Computed values

DFT-PBEsol gives Ta4Al3 (P6/mmm) a ΔH_f of -0.19 eV atom⁻¹.
DFT-PBEsol gives Cd3Hg3Se2TeS3 (Cm) a ΔH_f of -0.36 eV atom⁻¹.
MACE-MPA-0 (machine-learned potential) predicts that Rb2PdAsP (P21/m) has a mean atomic volume of 30.8 Å³ per atom.
LDA (VWN) predicts that SrCuAgTe2 (I-4m2) (remark: doubtful: it includes the strain energy of another functional's geometry) has a mixing energy relative to SrAg2Te2 and SrCu2Te2 in the I4/mmm structure of 36.31 meV per atom.
LDA (VWN) predicts that Ti5Pd (Cmmm) (+2% strain applied along the [100] axis) has a density of states within about 0.2 eV of the Fermi energy of 1.476 states/eV per atom.
DFT-HSE06 predicts that Ag2Pd2Ni (P2/m) has a calculated band gap of 0.00 eV.
DFT-r2SCAN predicts that Ba2CaZn3O3S3 (R3) has a harmonic mean of the directional hole effective masses of 0.534 mₑ, a maximum zone-centre vibrational frequency of the computational cell of 544.9 cm⁻¹ and a mixing energy relative to BaZnOS and CaZnOS in the P3m1 structure of -4.833 meV per atom.
DFT-PBEsol gives Ba4Zr3PbO12 (Im-3m) (+1.6% uniaxial strain along [111], other dimensions held) (remark: without LO-TO splitting) a highest-frequency Γ mode without LO–TO splitting of 740 cm⁻¹.